Formula  Space group  Case  Method  Remark  Result
lone Bi atom on free-standing graphene with a divacancy edge-decorated by one H per rim atom (4 rim atoms)  -  -  HSE06+rVV10 on r²SCAN+rVV10 geometries  the same calculation in r2SCAN+rVV10 missed its lab check  E_bind at the most favourable binding site, free-atom reference, positive when bound 0.05 eV; transition-state energy relative to the isolated atom, for passage through the sheet 3.70 eV; energy at the most stable site relative to an adatom on the pristine sheet 0.14 eV; transition-state energy for passing through the sheet, relative to an adatom on the pristine sheet 3.89 eV
one Ti atom on free-standing graphene with a six-atom hole (one ring)  -  -  RPBE on r²SCAN+rVV10 geometries  the same calculation in r2SCAN+rVV10 missed its lab check  E_bind at the most favourable binding site, free-atom reference, positive when bound 8.56 eV; energy at the most stable site relative to an adatom on the pristine sheet -7.43 eV
single Al atom on freestanding pristine monolayer WS2 in the 1H phase  -  -  r²SCAN+rVV10  this method missed its lab check  E_bind at the most favourable binding site, free-atom reference, positive when bound 1.08 eV; transition-state energy relative to the isolated atom, for passage through the sheet 3.12 eV; energy relative to bulk Al at its deepest site 2.65 eV; transition-state energy of through-layer migration, bulk aluminum as reference 6.85 eV
one Ru atom on free-standing monolayer 1H-MoSe2 with a vacancy of one Mo and all its six Se neighbours  -  -  rev-vdW-DF2 on r²SCAN+rVV10 geometries  the same calculation in r2SCAN+rVV10 missed its lab check; includes a lasting relaxation of the sheet; the empty opening is metastable; a lower state that displaces an atom of the sheet isn't counted  E_bind at the most favourable binding site, free-atom reference, positive when bound 7.26 eV; energy at the most stable site relative to an adatom on the pristine sheet -4.46 eV
aluminum  Fm-3m  F-F pair (F off-centre on a vacant Al site), 108-site supercell, 2.56 Å apart, on lattice sites 2.82 Å apart, sharing no host neighbours, one F beside 2 Al, one F beside 3 Al  RPBE on rescaled r²SCAN geometries  the same calculation in r2SCAN missed its lab check on indium's pairs in Cu and Ag; takes r2SCAN's k-mesh correction, which is too large for this functional; may include binding to the vacancy beside F; the interaction reaches far, so further shells and periodic images may matter  binding energy Eb (positive values indicate an attractive interaction) 0.777 eV
single Fe atom on freestanding 1H-WSe2 monolayer with two adjacent Se column vacancies (four Se atoms missing)  -  -  r²SCAN+rVV10  this method missed its lab check  E_bind at the most favourable binding site, free-atom reference, positive when bound 4.22 eV; transition-state energy relative to the isolated atom, for passage through the sheet -3.07 eV; energy relative to bulk Fe at its deepest site 0.66 eV; transition-state energy of through-layer migration, bulk iron as reference 1.82 eV; energy at the most stable site relative to an adatom on the pristine sheet -2.93 eV; transition-state energy for passing through the sheet, relative to an adatom on the pristine sheet -1.78 eV
single Co atom on freestanding monolayer 1H-WSe2 with a V_W defect  -  -  r²SCAN+rVV10  this method missed its lab check  E_bind at the most favourable binding site, free-atom reference, positive when bound 7.29 eV; energy relative to bulk Co at its deepest site -2.39 eV; energy at the most stable site relative to an adatom on the pristine sheet -5.57 eV
copper  Fm-3m  C-P pair (interstitial C and P on Cu's site), 108-site supercell, pair distance 1.75 Å, no shared host neighbors, C coordinated to 4 Cu  PBEsol on rescaled r²SCAN geometries  not checked against measurements  binding energy Eb (positive values indicate an attractive interaction) 0.271 eV